tetragonal Ca4Ir (space group I4_1/amd, no. 141), Ru-on-Ir substitution (Ru_Ir), site fraction 1/6; HSE06; substitution energy 1.64 eV
NiAs-type SnCu, Pd-on-Sn substitution (Pd_Sn), dopant: Pd, 6.25%; r2SCAN+SOC; density of states within about 0.4 eV of the Fermi level 0.336 states/eV per atom
Ti3Rh4Au (space group R-3m); PET-OMAD-S (machine-learned potential); elastic constant C11 295.7 GPa; elastic constant C12 184.3 GPa; elastic constant C13 141.8 GPa; elastic constant C33 288.6 GPa; elastic constant C44 29.97 GPa
Ga8Te3Se3S2 (space group Cm), neutral Ga vacancy (site 5 of 8), 32-atom cell; r2SCAN+D3(BJ) (remark: doubtful); net spin moment of the cell 0.224 μB; largest spin moment on one atom 0.043 μB
Ba2Sr7, film with its surfaces parallel to the (10-11) planes, t_film ≈ 10 Å, surface ∥ parent {811}_cubic, outermost Sr → Eu; PBEsol; mean distance to the nearest neighbour 3.974 Å; height between the outermost atoms 9.450 Å; distance from a replaced site to the nearest atom of the rest of the film 3.787 Å
monoclinic In2Al9GeAs2Sb10 (space group Cm, no. 8), dopants far apart; r²SCAN; interaction energy of the pair (negative for attraction) 0.153 eV
Y2S2Se (space group Immm), As substituting for S, 1 in 14; LDA (remark: doubtful: it includes the strain energy of another functional's geometry); substitution energy 3.50 eV
monoclinic InSbS3 (space group C2/m, no. 12), isolated sheet, 1 monolayer; TASK; electron affinity 4.10 eV
hexagonal Zr4ZnInC2 (space group P-6m2, no. 187), Cd-on-Zn substitution (Cd_Zn), site fraction 1/4; r²SCAN; substitution energy -0.10 eV
trigonal ordered Ga0.75Al0.25P (space group P3m1, no. 156), Pb-on-Al substitution (Pb_Al) (site 1 of 2), site fraction 1/6; B1WC; theoretical widest gap near the Fermi level 0.654 eV; theoretical gap between filled and empty levels 0.000 eV
Mg2YAs2, film with its surfaces parallel to the (11-20) planes, around 11 Å in thickness, indices relative to the ordered structure's axes; TASK; work function 2.84 eV
ZrTaAg (space group P4/nmm), (100) surface, 8.5 Å film; EAM (force field); surface energy 1.72 J/m2
PdCr2Te4 (space group I41/amd), neutral Pd-on-Te antisite, 28-atom cell, from the pure elements; r²SCAN; defect formation energy 2.49 eV
C40 NbSi2, (11-20) surface plane, 4.0 Å slab; LDA (remark: doubtful: it includes the strain energy of another functional's geometry); surface energy 2.43 J/m2
Fe7PtNi6 (space group P4/mmm); AM05; density of states within about 0.4 eV of the Fermi level 0.823 states/eV per atom; spin polarisation near the Fermi level -39.03 %; largest spin moment on one atom 2.598 μB
BaSrCuGe, film with its surfaces parallel to the (11-20) planes, thickness: approx. 9 Å, indexing: ordered cell, substitution: Li for outermost Ba; r²SCAN (remark: doubtful); net moment 0.08 μB/atom